Relaxed structures from a DFT study of Mn on Ga's site next to a vacancy of N in GaN (P63mc)

They can include metastable forms and reference structures, such as a clean host or a free molecule. Learned potentials proposed many of the starting structures, and made any amorphous part.

A periodic cell (Ga149MnN149, charge -1, net moment 4 μB), relaxed in HSE06:
299
Lattice="15.9242 0 0 -7.9621 13.7908 0 0 0 15.534" pbc="T T T"
Ga 3.1 1.754 0.044
Ga 6.351 1.836 0.003
Ga 4.761 4.571 0.002
Ga 7.96 4.594 0
Ga 3.185 7.352 -0.001
Ga 6.37 7.355 -0.001
Ga 9.556 7.358 0
Ga -4.784 10.131 0.003
Ga -1.592 10.112 0
Ga 4.78 10.114 -0.001
Ga 7.976 10.14 0.002
Ga -3.185 12.871 0.006
Ga 0.002 12.871 0
Ga -6.338 12.987 0.044
N 12.752 1.833 1.941
N -1.581 4.588 1.941
N 1.601 4.597 1.948
N 11.152 4.594 1.948
N 0.004 7.353 1.948
N 3.189 12.869 1.948
N 6.374 12.864 1.948
N 0.038 1.816 1.969
N 3.209 1.836 2.003
N 6.377 1.835 1.956
N 9.56 1.837 1.951
N 4.782 4.595 1.955
N 7.964 4.595 1.954
N -3.18 7.351 1.951
N 3.188 7.354 1.953
N 6.372 7.353 1.952
N 9.557 7.354 1.954
N -4.771 10.109 1.956
N -1.588 10.11 1.954
N 1.595 10.111 1.952
N 4.779 10.11 1.953
N 7.966 10.11 1.955
N -6.356 12.851 2.003
N -3.176 12.866 1.962
N 0.005 12.869 1.954
Ga 1.596 0.917 2.607
Ga 4.79 0.913 2.605
Ga 7.97 0.918 2.587
Ga 11.163 0.92 2.575
Ga 14.371 0.927 2.556
Ga 0.012 3.639 2.556
Ga 3.186 3.677 2.591
Ga 6.371 3.674 2.589
Ga 9.56 3.675 2.583
Ga 12.752 3.67 2.571
Ga -1.585 6.421 2.575
Ga 1.594 6.427 2.581
Ga 4.779 6.433 2.585
Ga 7.965 6.434 2.587
Ga 11.152 6.431 2.583
Ga -3.18 9.187 2.587
Ga 0.004 9.188 2.585
Ga 3.188 9.192 2.587
Ga 6.373 9.193 2.585
Ga 9.558 9.194 2.589
Ga -4.766 11.943 2.605
Ga -1.586 11.948 2.591
Ga 1.599 11.951 2.585
Ga 4.785 11.955 2.581
Ga 7.963 11.95 2.591
N 7.966 0.918 4.542
N 11.148 0.918 4.533
N 14.333 0.915 4.531
N 0.004 3.679 4.531
N 3.19 3.68 4.547
N 6.372 3.676 4.544
N 9.556 3.677 4.539
N 12.74 3.677 4.529
N -1.591 6.435 4.533
N 1.595 6.437 4.537
N 4.78 6.435 4.541
N 7.963 6.435 4.542
N 11.148 6.435 4.539
N -3.182 9.191 4.542
N 0.002 9.193 4.54
N 3.186 9.193 4.541
N 6.372 9.191 4.541
N 9.557 9.192 4.544
N -1.587 11.949 4.546
N 4.777 11.949 4.537
N 7.962 11.946 4.547
N 1.594 11.95 4.54
N 1.605 0.912 4.569
N 4.789 0.913 4.557
N -4.766 11.944 4.557
Ga 0.002 1.837 5.159
Ga 3.191 1.838 5.179
Ga 6.375 1.838 5.184
Ga 9.559 1.837 5.172
Ga 12.745 1.836 5.16
Ga -1.587 4.593 5.16
Ga 1.591 4.595 5.168
Ga 4.779 4.596 5.179
Ga 7.964 4.596 5.177
Ga 11.151 4.594 5.17
Ga -3.181 7.351 5.172
Ga 0.001 7.352 5.171
Ga 3.186 7.353 5.174
Ga 6.37 7.354 5.178
Ga 9.557 7.354 5.177
Ga -4.774 10.108 5.184
Ga -1.59 10.11 5.178
Ga 1.594 10.112 5.175
Ga 4.779 10.113 5.174
Ga 7.963 10.112 5.179
Ga -6.366 12.866 5.179
Ga -3.179 12.868 5.188
Ga 0.004 12.87 5.178
Ga 3.188 12.872 5.171
Ga 6.371 12.873 5.168
N -0.005 1.841 7.118
N 3.189 1.841 7.132
N 6.37 1.84 7.137
N 9.552 1.839 7.127
N 12.732 1.841 7.115
N -1.598 4.601 7.115
N 1.595 4.601 7.122
N 4.779 4.598 7.133
N 7.961 4.597 7.132
N 11.144 4.599 7.125
N -3.187 7.357 7.127
N -0.001 7.356 7.125
N 3.186 7.356 7.129
N 6.369 7.355 7.133
N 9.553 7.356 7.132
N -4.778 10.112 7.137
N -1.593 10.113 7.133
N 1.592 10.113 7.13
N 4.777 10.112 7.129
N 7.962 10.111 7.133
N -6.37 12.867 7.132
N -3.184 12.871 7.14
N -0.001 12.872 7.133
N 3.183 12.871 7.125
N 6.368 12.867 7.122
Ga 14.325 0.919 7.745
Ga -0.003 3.683 7.745
Ga 1.589 0.921 7.751
Ga 4.774 0.921 7.773
Ga 7.961 0.92 7.77
Ga 11.146 0.92 7.76
Ga 3.183 3.678 7.765
Ga 6.368 3.678 7.772
Ga 9.554 3.678 7.765
Ga 12.739 3.678 7.755
Ga -1.594 6.436 7.76
Ga 1.591 6.435 7.762
Ga 4.776 6.435 7.769
Ga 7.961 6.436 7.768
Ga 11.146 6.436 7.765
Ga -3.186 9.194 7.77
Ga -0.001 9.193 7.766
Ga 3.185 9.194 7.766
Ga 6.369 9.195 7.769
Ga 9.553 9.195 7.772
Ga -4.78 11.953 7.773
Ga -1.593 11.952 7.772
Ga 1.593 11.953 7.766
Ga 4.777 11.953 7.762
Ga 7.961 11.953 7.765
N 1.581 0.926 9.697
N 4.768 0.921 9.724
N 7.954 0.921 9.723
N 11.137 0.92 9.712
N 14.312 0.915 9.688
N -0.006 3.696 9.688
N 3.18 3.677 9.716
N 6.364 3.678 9.725
N 9.55 3.679 9.718
N 12.733 3.681 9.706
N -1.598 6.444 9.712
N 1.59 6.441 9.714
N 4.775 6.435 9.723
N 7.959 6.437 9.722
N 11.143 6.439 9.718
N -3.19 9.199 9.723
N -0.003 9.196 9.719
N 3.183 9.195 9.719
N 6.369 9.196 9.723
N 9.551 9.198 9.725
N -4.784 11.959 9.725
N -1.596 11.954 9.724
N 1.589 11.953 9.719
N 4.772 11.951 9.714
N 7.96 11.956 9.716
Ga 12.733 1.84 10.345
Ga -0.022 1.851 10.309
Ga -1.597 4.601 10.345
Ga 1.587 4.597 10.348
Ga 6.366 12.876 10.348
Ga 3.163 1.836 10.36
Ga 6.358 1.838 10.363
Ga 9.549 1.839 10.357
Ga 4.767 4.594 10.363
Ga 7.957 4.597 10.359
Ga 11.145 4.598 10.353
Ga -3.188 7.359 10.357
Ga -0.003 7.355 10.354
Ga 3.181 7.355 10.356
Ga 6.366 7.357 10.36
Ga 9.552 7.359 10.359
Ga -4.783 10.123 10.363
Ga -1.596 10.115 10.359
Ga 1.591 10.114 10.356
Ga 4.775 10.116 10.356
Ga 7.96 10.123 10.363
Ga -6.378 12.891 10.361
Ga -3.192 12.875 10.362
Ga -0.003 12.873 10.359
Ga 3.183 12.874 10.354
N -0.066 1.876 12.221
N 3.153 1.83 12.308
N 6.352 1.836 12.316
N 9.542 1.839 12.309
N 12.718 1.844 12.29
N -1.608 4.613 12.29
N 1.592 4.601 12.293
N 4.765 4.591 12.316
N 7.954 4.597 12.311
N 11.138 4.602 12.305
N -3.192 7.365 12.309
N -0.003 7.357 12.307
N 3.183 7.356 12.308
N 6.365 7.357 12.314
N 9.55 7.361 12.311
N -4.784 10.13 12.316
N -1.595 10.116 12.311
N 1.591 10.114 12.309
N 4.775 10.114 12.308
N 7.96 10.127 12.316
N -6.379 12.903 12.308
N -3.191 12.874 12.314
N -0.004 12.872 12.311
N 3.182 12.872 12.307
N 6.366 12.869 12.293
Ga 7.95 0.921 12.948
Ga 11.143 0.923 12.946
Ga 14.321 0.927 12.936
Ga -0.012 3.683 12.936
Ga 6.359 3.676 12.948
Ga 9.55 3.678 12.944
Ga 12.738 3.678 12.936
Ga -1.598 6.437 12.946
Ga 1.59 6.429 12.944
Ga 4.771 6.431 12.947
Ga 7.959 6.437 12.947
Ga 11.144 6.439 12.944
Ga -3.193 9.203 12.948
Ga -0.002 9.193 12.945
Ga 3.185 9.194 12.945
Ga 6.37 9.201 12.947
Ga 9.551 9.203 12.948
Ga -1.6 11.956 12.948
Ga 1.592 11.954 12.945
Ga 4.781 11.957 12.944
Ga 4.743 0.924 12.951
Ga 1.496 0.975 13.01
Ga 3.164 3.658 12.953
Ga -4.798 11.979 12.951
Ga 7.968 11.979 12.953
N 4.748 0.916 14.907
N 7.952 0.92 14.901
N 11.148 0.922 14.897
N 14.326 0.892 14.858
N 3.169 3.623 14.909
N 0.021 3.696 14.858
N 6.366 3.674 14.901
N 9.553 3.678 14.897
N 12.743 3.675 14.887
N -1.595 6.433 14.897
N 1.603 6.438 14.895
N 4.776 6.422 14.901
N 7.962 6.435 14.899
N 11.146 6.436 14.897
N -3.191 9.202 14.901
N 0.001 9.192 14.898
N 3.188 9.191 14.898
N 6.38 9.201 14.901
N 9.556 9.199 14.901
N 4.781 11.942 14.895
N -4.789 11.978 14.907
N -1.593 11.952 14.901
N 1.594 11.952 14.898
N 8.001 11.992 14.909
Mn 0.278 1.678 15.379
Ga 9.558 1.837 15.53
Ga 12.786 1.828 15.514
Ga -1.56 4.562 15.514
Ga 1.58 4.58 15.521
Ga 11.157 4.591 15.527
Ga 0.002 7.345 15.526
Ga -3.182 7.353 15.53
Ga 1.595 10.111 15.531
Ga 3.194 12.874 15.526
Ga 6.378 12.891 15.521

A periodic cell (Ga149MnN149, charge +1, net moment 4 μB), relaxed in DD-r2SCAN (18.4% exact exchange):
299
Lattice="15.8551 0 0 -7.9275 13.7309 0 0 0 15.4707" pbc="T T T"
Ga -0.015 1.808 0.013
Ga 3.184 1.808 0.013
Ga 6.348 1.829 0.002
Ga 9.512 1.83 -0.001
Ga 12.677 1.829 0.002
Ga -1.628 4.582 0.013
Ga 4.797 4.582 0.013
Ga 7.937 4.579 0.002
Ga 11.088 4.579 0.002
Ga -3.172 7.332 0
Ga 6.342 7.332 0
Ga 9.512 7.327 -0.001
Ga -4.759 10.071 -0.001
Ga -1.589 10.068 0
Ga 4.759 10.068 0
Ga 7.928 10.071 -0.001
Ga -6.343 12.813 0.002
Ga -3.167 12.808 0.001
Ga 0 12.816 -0.001
Ga 3.169 12.816 -0.001
Ga 6.337 12.808 0.001
N -0.005 1.817 1.95
N 3.174 1.817 1.95
N 6.343 1.828 1.946
N 9.512 1.83 1.944
N 12.682 1.828 1.946
N 1.585 4.549 1.874
N -1.596 4.574 1.948
N 4.766 4.574 1.948
N 7.929 4.577 1.945
N 11.096 4.577 1.945
N -3.168 7.321 1.941
N 0.012 7.309 1.912
N 3.158 7.309 1.912
N 6.338 7.321 1.941
N 9.512 7.323 1.942
N -4.756 10.067 1.943
N -1.582 10.061 1.941
N 1.585 10.066 1.938
N 4.752 10.061 1.941
N 7.926 10.067 1.943
N -6.343 12.812 1.945
N -3.169 12.809 1.945
N 0 12.812 1.943
N 3.17 12.812 1.943
N 6.338 12.809 1.945
Ga 1.585 0.905 2.586
Ga 4.765 0.905 2.584
Ga 7.929 0.912 2.579
Ga 11.095 0.912 2.579
Ga 14.26 0.905 2.584
Ga -0.022 3.642 2.567
Ga 3.192 3.642 2.567
Ga 6.352 3.656 2.586
Ga 9.512 3.659 2.581
Ga 12.672 3.656 2.586
Ga -1.59 6.404 2.574
Ga 1.585 6.401 2.559
Ga 4.759 6.404 2.574
Ga 7.928 6.407 2.579
Ga 11.097 6.407 2.579
Ga -3.172 9.153 2.579
Ga 0.003 9.152 2.57
Ga 3.167 9.152 2.57
Ga 6.342 9.153 2.579
Ga 9.512 9.153 2.578
Ga -4.756 11.896 2.58
Ga -1.583 11.895 2.579
Ga 1.585 11.9 2.578
Ga 4.753 11.895 2.579
Ga 7.926 11.896 2.58
N 1.585 0.914 4.527
N 4.757 0.913 4.526
N 7.927 0.913 4.523
N 11.098 0.913 4.523
N 14.268 0.913 4.526
N 0.004 3.661 4.508
N 3.166 3.661 4.508
N 6.341 3.66 4.527
N 9.512 3.66 4.524
N 12.684 3.66 4.527
N -1.582 6.406 4.515
N 1.585 6.392 4.498
N 4.752 6.406 4.515
N 7.926 6.407 4.522
N 11.099 6.407 4.522
N 0.001 9.144 4.513
N 3.168 9.144 4.513
N -3.171 9.152 4.521
N 6.34 9.152 4.521
N 9.512 9.153 4.522
N -4.757 11.899 4.524
N -1.585 11.896 4.522
N 1.585 11.895 4.521
N 4.755 11.896 4.522
N 7.927 11.899 4.524
Ga -0.001 1.827 5.158
Ga 3.171 1.827 5.158
Ga 6.343 1.828 5.16
Ga 9.512 1.829 5.158
Ga 12.682 1.828 5.16
Ga -1.585 4.575 5.155
Ga 1.585 4.569 5.158
Ga 4.755 4.575 5.155
Ga 7.928 4.577 5.159
Ga 11.097 4.577 5.159
Ga -3.171 7.322 5.155
Ga 0.001 7.317 5.153
Ga 3.169 7.317 5.153
Ga 6.341 7.322 5.155
Ga 9.512 7.323 5.156
Ga -4.757 10.068 5.157
Ga -1.585 10.065 5.154
Ga 1.585 10.065 5.152
Ga 4.754 10.065 5.154
Ga 7.927 10.068 5.157
Ga -6.343 12.812 5.16
Ga -3.171 12.812 5.159
Ga 0 12.813 5.156
Ga 3.17 12.813 5.156
Ga 6.34 12.812 5.159
N 0 1.835 7.105
N 3.17 1.835 7.105
N 6.341 1.831 7.104
N 9.512 1.831 7.101
N 12.684 1.831 7.104
N -1.582 4.576 7.102
N 1.585 4.577 7.102
N 4.751 4.576 7.102
N 7.926 4.577 7.102
N 11.099 4.577 7.102
N -3.169 7.322 7.1
N 0.003 7.319 7.098
N 3.166 7.319 7.098
N 6.339 7.322 7.1
N 9.512 7.323 7.1
N -4.757 10.07 7.101
N -1.584 10.067 7.099
N 1.585 10.067 7.098
N 4.754 10.067 7.099
N 7.926 10.07 7.101
N -6.343 12.818 7.104
N -3.172 12.816 7.103
N -0.001 12.815 7.1
N 3.17 12.815 7.1
N 6.341 12.816 7.103
Ga 1.585 0.917 7.738
Ga 4.756 0.916 7.736
Ga 7.927 0.915 7.734
Ga 11.097 0.915 7.734
Ga 14.269 0.916 7.736
Ga 0.001 3.663 7.744
Ga 3.169 3.663 7.744
Ga 6.342 3.661 7.734
Ga 9.512 3.661 7.734
Ga 12.683 3.661 7.734
Ga -1.586 6.408 7.734
Ga 1.585 6.405 7.739
Ga 4.755 6.408 7.734
Ga 7.927 6.408 7.733
Ga 11.098 6.408 7.733
Ga -3.172 9.154 7.732
Ga 0 9.153 7.732
Ga 3.17 9.153 7.732
Ga 6.341 9.154 7.732
Ga 9.512 9.154 7.734
Ga -4.757 11.9 7.735
Ga -1.586 11.9 7.732
Ga 1.585 11.9 7.731
Ga 4.755 11.9 7.732
Ga 7.927 11.9 7.735
N 1.585 0.921 9.687
N 4.753 0.92 9.684
N 7.926 0.917 9.679
N 11.098 0.917 9.679
N 14.272 0.92 9.684
N 0.006 3.67 9.699
N 3.164 3.67 9.699
N 6.34 3.664 9.68
N 9.512 3.663 9.678
N 12.685 3.664 9.68
N -1.584 6.41 9.684
N 1.585 6.408 9.693
N 4.753 6.41 9.684
N 7.926 6.41 9.678
N 11.098 6.41 9.678
N -3.172 9.156 9.678
N 0 9.154 9.681
N 3.17 9.154 9.681
N 6.342 9.156 9.678
N 9.512 9.156 9.679
N -4.758 11.903 9.681
N -1.587 11.902 9.678
N 1.585 11.902 9.676
N 4.756 11.902 9.678
N 7.928 11.903 9.681
Ga -0.001 1.833 10.32
Ga 3.17 1.833 10.32
Ga 6.342 1.832 10.312
Ga 9.512 1.832 10.311
Ga 12.682 1.832 10.312
Ga -1.591 4.579 10.314
Ga 1.585 4.587 10.335
Ga 4.76 4.579 10.314
Ga 7.928 4.579 10.31
Ga 11.096 4.579 10.31
Ga -3.175 7.327 10.31
Ga -0.001 7.327 10.31
Ga 3.171 7.327 10.31
Ga 6.344 7.327 10.31
Ga 9.512 7.326 10.311
Ga -4.758 10.072 10.311
Ga -1.589 10.073 10.308
Ga 1.585 10.075 10.307
Ga 4.759 10.073 10.308
Ga 7.928 10.072 10.311
Ga -6.343 12.817 10.314
Ga -3.172 12.817 10.312
Ga -0.001 12.818 10.31
Ga 3.171 12.818 10.31
Ga 6.342 12.817 10.312
N 0 1.842 12.273
N 3.17 1.842 12.273
N 6.342 1.834 12.259
N 9.512 1.833 12.257
N 12.683 1.834 12.259
N -1.591 4.582 12.263
N 1.585 4.602 12.333
N 4.761 4.582 12.263
N 7.929 4.581 12.255
N 11.096 4.581 12.255
N -3.172 7.327 12.257
N 0.001 7.33 12.273
N 3.168 7.33 12.273
N 6.341 7.327 12.257
N 9.512 7.326 12.257
N -4.758 10.073 12.257
N -1.588 10.073 12.255
N 1.585 10.075 12.254
N 4.758 10.073 12.255
N 7.927 10.073 12.257
N -6.343 12.823 12.261
N -3.173 12.819 12.258
N -0.002 12.818 12.256
N 3.171 12.818 12.256
N 6.342 12.819 12.258
Ga 1.585 0.918 12.899
Ga 4.761 0.915 12.893
Ga 7.928 0.917 12.89
Ga 11.096 0.917 12.89
Ga 14.264 0.915 12.893
Ga -0.025 3.664 12.902
Ga 3.194 3.664 12.902
Ga 6.352 3.662 12.892
Ga 9.512 3.663 12.889
Ga 12.673 3.662 12.892
Ga -1.595 6.411 12.886
Ga 1.585 6.449 12.908
Ga 4.765 6.411 12.886
Ga 7.929 6.41 12.889
Ga 11.096 6.41 12.889
Ga -3.175 9.159 12.888
Ga -0.003 9.173 12.883
Ga 3.172 9.173 12.883
Ga 6.344 9.159 12.888
Ga 9.512 9.157 12.889
Ga -4.758 11.903 12.891
Ga -1.587 11.905 12.888
Ga 1.585 11.908 12.887
Ga 4.756 11.905 12.888
Ga 7.927 11.903 12.891
N 1.585 0.924 14.844
N 4.764 0.909 14.838
N 7.929 0.914 14.835
N 11.096 0.914 14.835
N 14.261 0.909 14.838
N 6.359 3.661 14.836
N 9.512 3.661 14.834
N 12.665 3.661 14.836
N -1.567 6.408 14.832
N 4.737 6.408 14.832
N 7.922 6.41 14.836
N 11.103 6.41 14.836
N 0.008 9.149 14.829
N 3.161 9.149 14.829
N -3.17 9.155 14.833
N 6.339 9.155 14.833
N 9.512 9.155 14.835
N -4.757 11.902 14.836
N -1.581 11.894 14.834
N 1.585 11.9 14.832
N 4.751 11.894 14.834
N 7.926 11.902 14.836
N -0.057 3.659 14.87
N 3.227 3.659 14.87
Mn 1.585 4.503 15.424
Ga 0.016 7.327 15.444
Ga 3.153 7.327 15.444
Ga 1.585 10.079 15.469

A periodic cell (Ga149MnN149, net moment 5 μB), relaxed in DD-r2SCAN (18.4% exact exchange):
299
Lattice="15.8551 0 0 -7.9275 13.7309 0 0 0 15.4707" pbc="T T T"
Ga 9.512 1.831 -0.001
Ga 7.931 4.576 0.002
Ga 11.094 4.576 0.002
Ga -3.166 7.324 0.002
Ga 6.335 7.324 0.002
Ga 9.512 7.324 0
Ga -4.758 10.07 0
Ga -1.587 10.064 0.002
Ga 1.585 10.074 0.003
Ga 4.756 10.064 0.002
Ga 7.927 10.07 0
Ga -3.171 12.814 0
Ga -0.001 12.816 0
Ga 3.171 12.816 0
Ga 6.341 12.814 0
N -0.001 1.834 1.943
N 3.171 1.834 1.943
N 6.342 1.831 1.943
N 9.512 1.831 1.944
N 12.683 1.831 1.943
N -1.59 4.576 1.944
N 4.76 4.576 1.944
N 7.928 4.578 1.946
N 11.097 4.578 1.946
N -3.168 7.323 1.944
N 0.011 7.321 1.932
N 3.158 7.321 1.932
N 6.337 7.323 1.944
N 9.512 7.323 1.944
N -4.756 10.068 1.944
N -1.584 10.067 1.944
N 1.585 10.072 1.944
N 4.753 10.067 1.944
N 7.926 10.068 1.944
N -6.343 12.816 1.944
N -3.171 12.814 1.944
N -0.001 12.815 1.944
N 3.17 12.815 1.944
N 6.34 12.814 1.944
N 1.585 4.595 2
Ga 1.585 0.921 2.573
Ga 4.752 0.919 2.574
Ga 7.926 0.917 2.577
Ga 11.099 0.917 2.577
Ga 14.272 0.919 2.574
Ga 0.011 3.67 2.572
Ga 3.159 3.67 2.572
Ga 6.341 3.661 2.578
Ga 9.512 3.661 2.579
Ga 12.684 3.661 2.578
Ga -1.583 6.401 2.573
Ga 1.585 6.398 2.607
Ga 4.753 6.401 2.573
Ga 7.926 6.407 2.578
Ga 11.099 6.407 2.578
Ga -3.171 9.153 2.579
Ga 0.002 9.155 2.577
Ga 3.168 9.155 2.577
Ga 6.341 9.153 2.579
Ga 9.512 9.154 2.578
Ga -4.758 11.902 2.577
Ga -1.587 11.901 2.578
Ga 1.585 11.904 2.58
Ga 4.756 11.901 2.578
Ga 7.928 11.902 2.577
N 1.585 0.916 4.522
N 4.756 0.914 4.521
N 7.927 0.915 4.522
N 11.098 0.915 4.522
N 14.268 0.914 4.521
N -0.005 3.66 4.529
N 3.175 3.66 4.529
N 6.342 3.662 4.524
N 9.512 3.662 4.524
N 12.682 3.662 4.524
N -1.583 6.41 4.52
N 1.585 6.419 4.546
N 4.752 6.41 4.52
N 7.926 6.409 4.522
N 11.099 6.409 4.522
N -3.171 9.154 4.523
N -0.001 9.153 4.521
N 3.17 9.153 4.521
N 6.341 9.154 4.523
N 9.512 9.154 4.523
N -4.757 11.899 4.522
N -1.586 11.899 4.523
N 1.585 11.899 4.524
N 4.755 11.899 4.523
N 7.927 11.899 4.522
Ga -0.001 1.832 5.155
Ga 3.171 1.832 5.155
Ga 6.341 1.831 5.154
Ga 9.512 1.831 5.156
Ga 12.684 1.831 5.154
Ga -1.585 4.576 5.156
Ga 1.585 4.574 5.151
Ga 4.755 4.576 5.156
Ga 7.927 4.577 5.156
Ga 11.098 4.577 5.156
Ga -3.17 7.322 5.155
Ga -0.003 7.326 5.166
Ga 3.172 7.326 5.166
Ga 6.34 7.323 5.155
Ga 9.512 7.323 5.156
Ga -4.758 10.07 5.156
Ga -1.586 10.07 5.156
Ga 1.585 10.069 5.157
Ga 4.756 10.07 5.156
Ga 7.927 10.07 5.156
Ga -6.343 12.817 5.153
Ga -3.172 12.816 5.154
Ga -0.001 12.816 5.156
Ga 3.171 12.816 5.156
Ga 6.342 12.816 5.154
N -0.001 1.83 7.102
N 3.171 1.83 7.102
N 6.342 1.83 7.1
N 9.512 1.831 7.101
N 12.683 1.83 7.1
N -1.587 4.579 7.104
N 1.585 4.578 7.102
N 4.756 4.579 7.104
N 7.927 4.578 7.101
N 11.097 4.578 7.101
N -3.171 7.323 7.101
N -0.002 7.325 7.11
N 3.172 7.325 7.11
N 6.341 7.323 7.101
N 9.512 7.323 7.101
N -4.757 10.069 7.101
N -1.585 10.069 7.102
N 1.585 10.068 7.103
N 4.755 10.069 7.102
N 7.927 10.069 7.101
N -6.343 12.814 7.099
N -3.171 12.815 7.1
N -0.001 12.815 7.101
N 3.17 12.815 7.101
N 6.341 12.815 7.1
Ga 1.585 0.914 7.732
Ga 4.756 0.915 7.733
Ga 7.927 0.916 7.734
Ga 11.098 0.916 7.734
Ga 14.269 0.915 7.733
Ga 0.001 3.662 7.734
Ga 3.169 3.662 7.734
Ga 6.342 3.661 7.733
Ga 9.512 3.662 7.734
Ga 12.683 3.661 7.733
Ga -1.588 6.408 7.737
Ga 1.585 6.405 7.734
Ga 4.757 6.408 7.737
Ga 7.927 6.408 7.734
Ga 11.098 6.408 7.734
Ga -3.172 9.154 7.734
Ga -0.001 9.155 7.739
Ga 3.171 9.155 7.739
Ga 6.342 9.154 7.734
Ga 9.512 9.154 7.734
Ga -4.758 11.901 7.734
Ga -1.587 11.901 7.734
Ga 1.585 11.901 7.734
Ga 4.756 11.901 7.734
Ga 7.927 11.901 7.734
N 1.585 0.913 9.675
N 4.757 0.915 9.677
N 7.927 0.915 9.679
N 11.098 0.915 9.679
N 14.268 0.915 9.677
N 0.001 3.663 9.682
N 3.168 3.663 9.682
N 6.343 3.661 9.677
N 9.512 3.661 9.678
N 12.682 3.661 9.677
N -1.585 6.41 9.684
N 1.585 6.407 9.685
N 4.754 6.41 9.684
N 7.926 6.408 9.68
N 11.098 6.408 9.68
N -3.172 9.154 9.68
N 0 9.153 9.686
N 3.17 9.153 9.686
N 6.341 9.154 9.68
N 9.512 9.154 9.68
N -4.757 11.9 9.679
N -1.586 11.899 9.68
N 1.585 11.9 9.68
N 4.756 11.899 9.68
N 7.927 11.9 9.679
Ga 0 1.828 10.31
Ga 3.17 1.828 10.31
Ga 6.341 1.831 10.313
Ga 9.512 1.831 10.313
Ga 12.684 1.831 10.313
Ga -1.589 4.575 10.31
Ga 1.585 4.577 10.318
Ga 4.758 4.575 10.31
Ga 7.927 4.576 10.312
Ga 11.098 4.576 10.312
Ga -3.173 7.324 10.314
Ga 0.001 7.322 10.311
Ga 3.169 7.322 10.311
Ga 6.342 7.324 10.314
Ga 9.512 7.323 10.313
Ga -4.758 10.07 10.313
Ga -1.588 10.07 10.314
Ga 1.585 10.073 10.314
Ga 4.758 10.07 10.314
Ga 7.927 10.07 10.313
Ga -6.343 12.816 10.313
Ga -3.172 12.816 10.313
Ga -0.001 12.817 10.313
Ga 3.171 12.817 10.313
Ga 6.342 12.816 10.313
N 0 1.825 12.248
N 3.17 1.825 12.248
N -1.593 4.579 12.249
N 4.762 4.579 12.249
N 6.341 1.831 12.257
N 9.512 1.831 12.258
N 12.684 1.831 12.257
N 1.585 4.583 12.282
N 7.928 4.578 12.256
N 11.096 4.578 12.256
N -3.169 7.323 12.26
N 0.005 7.322 12.273
N 3.165 7.322 12.273
N 6.339 7.323 12.26
N 9.512 7.323 12.259
N -4.757 10.068 12.258
N -1.585 10.068 12.26
N 1.585 10.071 12.26
N 4.755 10.068 12.26
N 7.926 10.068 12.258
N -6.343 12.814 12.257
N -3.171 12.814 12.258
N -0.001 12.815 12.258
N 3.171 12.815 12.258
N 6.341 12.814 12.258
Ga 1.585 0.917 12.892
Ga 4.754 0.915 12.894
Ga 7.926 0.917 12.892
Ga 11.099 0.917 12.892
Ga 14.271 0.915 12.894
Ga -0.018 3.651 12.901
Ga 3.187 3.651 12.901
Ga 6.344 3.661 12.893
Ga 9.512 3.662 12.892
Ga 12.681 3.661 12.893
Ga -1.59 6.4 12.89
Ga 1.585 6.412 12.892
Ga 4.759 6.4 12.89
Ga 7.927 6.406 12.891
Ga 11.098 6.406 12.891
Ga -3.173 9.154 12.892
Ga 0 9.161 12.891
Ga 3.17 9.161 12.891
Ga 6.342 9.154 12.892
Ga 9.512 9.154 12.892
Ga -4.758 11.901 12.892
Ga -1.587 11.901 12.892
Ga 1.585 11.904 12.892
Ga 4.756 11.901 12.892
Ga 7.927 11.901 12.892
N 1.585 0.918 14.834
N 4.759 0.907 14.837
N 7.928 0.913 14.836
N 11.097 0.913 14.836
N 14.266 0.907 14.837
N -0.056 3.646 14.811
N 3.226 3.646 14.811
N 6.358 3.663 14.835
N 9.512 3.662 14.836
N 12.667 3.663 14.835
N -1.566 6.406 14.835
N 4.735 6.406 14.835
N 7.922 6.409 14.837
N 11.103 6.409 14.837
N 0.01 9.141 14.836
N 3.16 9.141 14.836
N -3.169 9.152 14.837
N 6.339 9.152 14.837
N 9.512 9.153 14.836
N -4.757 11.898 14.837
N -1.582 11.892 14.837
N 1.585 11.898 14.836
N 4.752 11.892 14.837
N 7.927 11.898 14.837
Mn 1.585 4.725 15.414
Ga 0.001 1.848 15.465
Ga 3.169 1.848 15.465
Ga 6.34 1.831 15.467
Ga 12.685 1.831 15.467
Ga -1.589 4.56 15.469
Ga 4.759 4.56 15.469
Ga 0.023 7.314 15.462
Ga 3.146 7.314 15.462
Ga -6.343 12.822 15.469
